compound  case  theory  remark  decades of uptake selectivity, NiSi(010) over SiO2, at 250 °C
bare NiSi(010), in the setting Pnma, whose b is the shortest axis versus amorphous SiO2 with 4.1 OH per nm²  initial uptake of MoCl5 after the inhibitor (dimethylamino)trimethylsilane (100 Pa; a full layer wherever it stays), precursor at 10 Pa  transition-state theory on rev-vdW-DF2//r2SCAN+rVV10 (no better than guessing on published processes)  this method missed its lab check on sticking probabilities; first steps on ideal surfaces, not a film's selectivity; one patch of a glass that a learned potential made; the slab has a lower form; this approach missed its lab check on selectivity; uptake on NiSi(010) may be too high  17.3